manganese iron rhodium arsenide Mn$_3$Fe$_2$RhAs$_3$ (space group Amm2) | DFT-r2SCAN | DOS(E$_F$): 0.38 per eV per atom
Sc10Sb3As3 (space group P-62m) | DFT-r2SCAN | magnetic moment per atom: 0.16 Bohr magnetons per atom
VPdAl2 (space group P4/mmm) | DFT-r2SCAN | DOS(E$_F$): 0.36 per eV per atom
Al2Si2O5(OH)4 (space group P1) | r2SCAN+rVV10 shifted to the HSE06 gap | photon energy hν at the 1 per micron onset of direct absorption: 7.28 eV | calculated E$_{onset}$ − E$_g$: 0.21 eV | photon energy hν at the 10 per micron onset of direct absorption: 9.23 eV | absorption coefficient at 589 nm from direct transitions: 0.00 per μm | theoretical maximum power conversion efficiency of a 0.5 μm thick solar cell from direct absorption: 0.0 %
intermetallic Zr$_5$Pd (space group P4/mmm) | DFT-r2SCAN (remark: metallic, and in good metals electrons carry most of the heat) | B/G ratio: 2.84 | P-wave velocity V$_P$: 4.60 km/s | shear wave velocity: 2.25 km/s | average acoustic velocity: 2.53 km/s | Debye temperature T$_D$: 270 K | minimum lattice thermal conductivity κ$_{min}$: 0.65 W/m-K
Cl9 P1 Se1 (space group Ima2) | r2SCAN+rVV10 | energy above hull (E$_{hull}$): 0.0 meV/atom | E$_{coh}$: 2.34 eV atom⁻¹ | volumetric mass density: 2.50 g/cc
Rh2AgSn4 (space group R-3m) | DFT-r2SCAN | 4d orbital population per Rh atom (occupied states): 8.5 | DOS-weighted average of E − E$_F$ over occupied Rh 4d states: -2.57 eV | 4d orbital population per Ag atom (occupied states): 9.8 | DOS-weighted average of E − E$_F$ over occupied Ag 4d states: -5.04 eV | 5s orbital population per Sn atom (occupied states): 1.4 | DOS-weighted average of E − E$_F$ over occupied Sn 5s states: -7.53 eV
MnNi9In2 (space group P4/mmm) | DFT-r2SCAN | formation energy: -0.09 eV atom⁻¹
intermetallic LaRuGa (space group Pnma) | DFT-r2SCAN | interband ε$_2$ at 3 eV: 16 | interband ε$_2$ at 5 eV: 9.3
magnesium tin bromide Mg$_2$SnBr$_6$ (space group P-31m), 119Sn Mössbauer resonance | r2SCAN+rVV10 | Sn Mössbauer shift δ (w.r.t. CaSnO$_3$ or SnO$_2$): 4.29 mm/s | ΔE$_Q$(Sn): -0.21 mm/s | V$_{zz}$(Sn): 2.52 ×10²¹ V/m² | asymmetry parameter η of the Sn EFG tensor: 0.00
zinc rhodium fluoride Zn$_2$RhF$_8$ (space group C2/m) | DFT-r2SCAN | mean combined spin moment of each Rh atom and the polarization it induces: 1 μB
Lu2RuB6 (space group Pbam) | DFT-r2SCAN | formation energy: -0.80 eV atom⁻¹